Simulation summary

crystal & space group & case & method & calculated smallest direct gap [eV] & largest spin moment on one atom [μB] \\
\hline
BaMo2O4 & I41/amd & on the lattice of CaMo2O4 & HSE06 & 1.721 & 1.671 \\